According to PBEsol on HSE06 geometries, the model's 2 O atoms bonded to two Zr in the amorphous ZrO2 in a stack of amorphous SiO2 capped with amorphous ZrO2 (remark: atoms' shifts narrowly missed their lab check; one small model of the interface) has a mean initial-state O 1s binding-energy shift (relative to the mean line inside the amorphous ZrO2) of -0.34 eV, a lowest initial-state O 1s binding-energy shift (relative to the mean line inside the amorphous ZrO2) of -0.52 eV and a highest initial-state O 1s binding-energy shift (relative to the mean line inside the amorphous ZrO2) of -0.16 eV.
According to r2SCAN+rVV10, an O atom (in a molecule with no bond to the surface; bonded to H and P; donating an H bond to O) of intact adsorbed BuPO3H2 on a-SiO2 functionalized with OH at 4.1 groups/nm² (θ = 0.69 nm⁻²) (remark: one small patch, and a learned potential made the glass; the surface is metastable, as it has a lower form) has a bond length O-H of 0.98 Å, a bond length O-P of 1.58 Å, a hydrogen-bond length from H to its acceptor (donated to O) of 1.78 Å and a height above the adsorbate-free surface's top heavy atom of -0.2 Å.
According to PBEsol on r2SCAN+rVV10 geometries, a freestanding (110)-oriented tetragonal ZrO2 (P42/nmc) thin film with a thickness of 2 cation layers (lattice allowed to relax in the film plane, symmetry kept fixed, areas evaluated as cut, nothing adsorbed, axes of the 3.6 × 3.6 × 5.2 Å cell) (remark: not checked against measurements) has an energy of the crystal that it was cut from relative to the bulk monoclinic (P21/c) phase of 78.7 meV per cation.
According to rev-vdW-DF2, BuPO3H2 adsorbed on W(110), with half a layer of O in threefold hollows (2×1) (non-dissociative adsorption, θ = 0.59 nm⁻²) has a shortest bond from adsorbate O to surface W of 2.18 Å.
According to transition-state theory on rev-vdW-DF2//r2SCAN+rVV10 (no better than guessing on published processes), the initial uptake of trimethylaluminium after the inhibitor butanethiol (100 Pa; a full layer wherever it stays) on bare Cu(111) vs. a-SiO2 (4.1 OH/nm²) (precursor gas at 10 Pa) (remark: this method missed its lab check on sticking probabilities; first steps on ideal surfaces, not a film's selectivity; one patch of a glass that a learned potential made; the limits are for a further step that takes 1 s or no time; the slab has a lower form; this approach missed its lab check on selectivity; uptake on Cu(111) is rough) has a lower limit of log10 of the uptake rate on Cu(111) over that on SiO2 (150 °C) of -40.0, a lower limit of log10 of the uptake rate on Cu(111) over that on SiO2 (250 °C) of -33.3, a upper limit of log10 of the uptake rate on Cu(111) over that on SiO2 (150 °C) of -35.4 and a upper limit of log10 of the uptake rate on Cu(111) over that on SiO2 (250 °C) of -29.5.
According to r2SCAN+rVV10, initially bare InP(110), after adsorbing 2.7 Cl per nm² (1.47 nm² cell) (remark: a rebuilt layer, which a real surface needn't reach) has a number of broken back bonds in the cell of 2.
At the RPBE level, CrB-type tantalum monoboride (remark: not checked against measurements) shows a Fermi surface area summed over both spins of 20.9 Å⁻², a mean Fermi velocity of 7.32 ×10⁵ m/s and a density of states at the Fermi level of 0.217 states/(eV atom).
At the DFT-r2SCAN level, a Ga atom (bonded to 4 O; 3.64 Å from the defect) at an O vacancy holding one H (charge +1; as H on metal; the missing O was bonded to 4 Ga; nearest metals Ga at 1.8 Å, Ga at 2.1 Å, Ga at 2.2 Å, Ga at 2.3 Å and Ga at 3.4 Å) in Ga2O3 (amorphous) (remark: not checked against measurements; a learned potential made the glass; without the cell's charged background, about 0.2 eV higher per unit of positive charge; with the core hole its sign may differ) shows an initial-state Ga 1s binding-energy shift (relative to its element's mean in the defect-free film) of 0.17 eV and an initial-state Ga 1s binding-energy shift (relative to the same atom without the defect) of 0.06 eV.
According to DFT-r2SCAN, Ta replacing Hf (TaHf) in m-hafnium(IV) oxide (charge +1, atom: Hf with 7 O at 2.04 to 2.22 Å, 3.9 Å from the defect) has a Bader charge of Hf (ground state) of 2.66 e and a change in the Bader charge of Hf (from the perfect crystal) of 0.01 e.
According to LAK on r2SCAN geometries, a Ga atom (bonded to 4 O; to 5 O without the defect; 3.88 Å from the defect) at interstitial H (charge -1; as H on metal; nearest metals Zn at 1.7 Å, Zn at 1.8 Å, In at 2.2 Å, Zn at 2.5 Å and In at 3.2 Å) in InGaZnO4 (amorphous) (remark: such values missed their lab check; a learned potential made the glass; usually not the lowest form at this charge) has a quadrupole coupling C_Q of ⁷¹Ga of -23.1 MHz.
According to CCSD(T)//ωB97X-D3(BJ), the ionizing collision of an electron with a free CFCl molecule producing CF + Cl⁺ + 2e has a thermochemical threshold energy at 0 K of 16.27 eV.
According to DFT-PBEsol, Ti_1 on clean AlN(10-10) (remark: the same calculation in r2SCAN+rVV10 missed its lab check on barriers; the adatom is metastable, as it's lower once it enters or rearranges the surface; assumes that the spin changes freely along the path) has a hopping diffusion barrier in the easiest direction of 0.969 eV and a hopping diffusion barrier in the second easiest direction of 2.856 eV.
According to rev-vdW-DF2, cyclo[CCHCHCHCHCH] adsorbed on Mo(110) (remark: this method missed its lab check) has a formation energy (against CH4(g) and H2(g)) of 4.66 eV.
According to RPBE on r2SCAN+rVV10 geometries, a shorted capacitor of polar (Pca21) Hf0.5Zr0.5O2 (001) on W(110) and under Mo(110) (8 cation planes thick, ordered alloy, bcc W and bcc Mo strained to fit the film, abrupt single-domain model, polarization counted from cubic fluorite) (remark: not checked against measurements; sensitive to the k-mesh; such voltages were far off in lab checks, mostly with the wrong sign) has a built-in voltage (top electron barrier minus bottom, at zero displacement field) of -0.15 V.
At the DFT-PBEsol level, ditungsten nitride (space group I41/amd, no. 141) (cell and coordinates from the r²SCAN meta-GGA) (remark: the lattice has imaginary phonons at 295 K in one or more functionals) shows a mean Fermi velocity of 5.32 ×10⁵ m/s.
At the LAK on r2SCAN geometries level, an O atom (neighbours Ga at 1.85 Å (which has 4 O), Zn at 1.93 Å (4 O), Zn at 1.95 Å (3 O); 3.22 Å from the defect) at an O vacancy (charge +1; the missing O was bonded to 4 Zn; nearest metals Zn at 1.8 Å, Zn at 1.9 Å, Zn at 2.0 Å, Zn at 2.3 Å and Ga at 3.5 Å) in amorphous In-Ga-Zn oxide (In:Ga:Zn = 1:1:4) (remark: not checked against measurements; a learned potential made the glass; this form is never the stable one in HSE06) shows an isotropic ¹⁷O hyperfine coupling of -17.9 MHz, a principal ¹⁷O hyperfine value (smallest in size) of -8.8 MHz, a principal ¹⁷O hyperfine value (middle in size) of -9.1 MHz and a principal ¹⁷O hyperfine value (largest in size) of -35.9 MHz.